With r2SCAN meta-GGA, we obtain for NaMg2AlSe4 in I-42m a Tr(κ_L)/3 at room temperature of 4.804 W m-1 K-1, a κ_ph(300 K) perpendicular to the c axis of 4.875 W m-1 K-1, a c-axis κ_lat at room temperature of 4.662 W m-1 K-1 and an isotopically pure lattice thermal conductivity κ_pure at room temperature, averaged over x, y and z of 4.924 W m-1 K-1.
With optB88-vdW, we obtain for GeSH₂ in Cm a calculated E_g of 2.22 eV.